First-principles data

With GGA-PBE, we obtain for GeSi2C3 in #186 (-0.8% biaxial strain in the (11-20) plane) an electron band mass of 0.42 mₑ.
Calculations on CsAgO (cesium silver oxide) in #139 with GGA-PBEsol yield an electron band mass of 0.38 mₑ.
Calculations on Pb2HfTiO6 (lead hafnium titanium oxide) in #107 (at 5 GPa) with GGA-PBEsol (remark: doubtful) yield an electron band mass of 0.80 mₑ.
Calculations on Ge5SSe2Te2 in #44 with revPBE yield an electron band mass of 0.17 mₑ.
Calculations on HgBe3S2Se2 in #25 with DFT-LDA yield an electron band mass of 0.24 mₑ.
Calculations on Na2SO in #157 with GGA-PBE yield an electron band mass of 0.49 mₑ.
Calculations on TiO2 in P3221 (+1.2% biaxial strain in the (11-20) plane) with GFN1-xTB (tight binding) yield an electron band mass of 2.09 mₑ. Experimentally, unstrained TiO2 (anatase, I41/amd) has an electron mass of 1 m_e (approximate).
With GGA-PBEsol, we obtain for zinc metasilicate in #72 (+2% biaxial strain in the (100) plane) an electron band mass of 0.45 mₑ.
With GGA-PBEsol, we obtain for Pb2BiVO6 in Amm2 an electron band mass of 0.75 mₑ.
Calculations on Ga4Se3S in #156 with rev-vdW-DF2 yield an electron band mass of 0.13 mₑ.
With GLLB-SC, we obtain for an isolated sheet of WMoS3Se (-0.8% uniaxial strain in its plane, at right angles to a shortest lattice vector) an electron band mass of 0.39 mₑ.
With GGA-PBE, we obtain for Ca3SO6 in #63 (at 2 GPa) an electron band mass of 0.60 mₑ.
Calculations on a sheet of GeBiSbTe4 (+1.5% uniaxial strain along a shortest lattice vector) with GGA-PBEsol (remark: doubtful: the gap is so narrow that the bands may be inverted) yield an electron band mass of 0.09 mₑ.
With r²SCAN, we obtain for Pb2HfSnO6 in C2/m an electron band mass of 0.33 mₑ.
With DFT-LDA, we obtain for In3GaS4 (indium gallium sulfide) in #156 (on the lattice of In3GaSe4) (remark: doubtful: the gap is so narrow that the bands may be inverted) an electron band mass of 0.13 mₑ.
With GGA-PBEsol, we obtain for Na2InScO4 (sodium indium scandium oxide) in #164 an electron band mass of 0.31 mₑ.